DFT results

Compound; Space group; System; Functional; Remark; Result
Pb3Zn2S5; C2/m, monoclinic; (010) surface plane, 4.1 Å slab; vdW-DF2; doubtful: it includes the strain energy of another functional's geometry; E_surf 0.22 J/m^2
LaSbO4; C2/c; (001) surface, 4.1 Å film; r²SCAN+D4; -; electron affinity χ 2.84 eV